Crystal; Space group; Case; Theory; Remark; Result; observed
ordered Hf₀.₅Zr₀.₅S₂; -; 2D form; DFT-PBE; -; directionally averaged hole effective mass (harmonic mean) 0.249 mₑ; -
BaCaLuAsO6; P42/mmc; -; DFT-PBE; doubtful; directionally averaged hole effective mass (harmonic mean) 1.295 mₑ; -
TiSiN₂O; Cc; at 8 GPa; MS2; doubtful; directionally averaged hole effective mass (harmonic mean) 2.927 mₑ; -
monoclinic WO₃; P2₁/c; +2% biaxial strain in the (001) plane, other dimensions held; DFT-PBEsol; doubtful; directionally averaged hole effective mass (harmonic mean) 1.747 mₑ; -
alpha-cristobalite-like CO2; P41212; +1.5% uniaxial strain along [001]; DFT-PBE; -; directionally averaged hole effective mass (harmonic mean) 1.504 mₑ; -
CuSbS₂; Pnma; +5.4% shear strain between [100] and [001]; DFT-PBEsol; -; "directionally averaged hole effective mass (harmonic mean) 0.973 mₑ; ΔE vs. the undeformed cell 5.018 meV/atom; τ_shear 1.482 GPa"; -
Sn₂K₂Se₅; C2/c; -; DFT (LDA); doubtful; directionally averaged hole effective mass (harmonic mean) 0.796 mₑ; -
Al₇YN₈; Cmmm; -; GLLB-SC; -; directionally averaged hole effective mass (harmonic mean) 0.624 mₑ; -
SnSi₂O₆; C2; -; rev-vdW-DF2; -; directionally averaged hole effective mass (harmonic mean) 2.756 mₑ; -
AlGa2N3; Cc; -1% uniaxial strain along [100]; DFT-PBE; -; "directionally averaged hole effective mass (harmonic mean) 0.529 mₑ; ΔE vs. the undeformed cell 0.939 meV/atom; uniaxial stress (+ tensile, − compressive) -2.647 GPa"; -
GaBiO₃; R-3c; -; DFT-PBEsol; -; "directionally averaged hole effective mass (harmonic mean) 0.931 mₑ; energy difference ΔE with respect to the Pm-3m phase -111.7 meV/atom"; -
PbTlI₃; Cmcm; +4.5% shear strain between [001] and [100]; DFT-PBE; -; "directionally averaged hole effective mass (harmonic mean) 0.820 mₑ; ΔE vs. the undeformed cell 1.334 meV/atom; τ_shear 0.216 GPa"; -
NbVAg₂O₆; Fm-3m; -; DFT-PBEsol; -; "directionally averaged hole effective mass (harmonic mean) 1.558 mₑ; G_Hill 74.19 GPa; Hill Young's modulus E_H 199.4 GPa; elastic constant C11 345.2 GPa; elastic constant C12 146.4 GPa"; -
CaRbBr₂I; Pmma; +1.2% uniaxial strain along [001]; DFT-PBE; doubtful; directionally averaged hole effective mass (harmonic mean) 1.056 mₑ; -
In₂Sc₂YN₅; Imm2; -; DFT-PBE; doubtful; directionally averaged hole effective mass (harmonic mean) 0.403 mₑ; -
MgZnSn2O6; R3; -; PBE+D3; -; directionally averaged hole effective mass (harmonic mean) 2.185 mₑ; -
Y2InGaO6; P-6m2; -; DFT-PBEsol; -; directionally averaged hole effective mass (harmonic mean) 1.110 mₑ; -
ZnCdMgO₃; P3m1; +1.5% uniaxial strain along [1-100]; DFT-PBE; doubtful; directionally averaged hole effective mass (harmonic mean) 1.122 mₑ; -
In2Ge2O7; Fd-3m; -0.5% biaxial strain in the (110) plane; DFT-PBE; doubtful; directionally averaged hole effective mass (harmonic mean) 1.860 mₑ; -
cubic CdKF₃; -; -; r²SCAN+D4; doubtful; directionally averaged hole effective mass (harmonic mean) 1.012 mₑ; -
gamma-GaSe; R3m; +2.4% biaxial strain in the (0001) plane, other dimensions held; DFT (LDA); doubtful: the gap is so narrow that the bands may be inverted; directionally averaged hole effective mass (harmonic mean) 0.103 mₑ; GaSe (phase not stated): hole mass 0.5 m_e (density-of-states, approximate value, p-type, Hall constant)
ordered Hf₀.₂₅Ti₀.₇₅O₂; C2/m; -1% biaxial strain in the (100) plane; DFT-PBE; -; directionally averaged hole effective mass (harmonic mean) 3.027 mₑ; -
PbB₂SnO₆; R-3; -; PW91; -; directionally averaged hole effective mass (harmonic mean) 1.892 mₑ; -
MgTiO3; Pm-3m; -; AM05; doubtful; directionally averaged hole effective mass (harmonic mean) 1.404 mₑ; -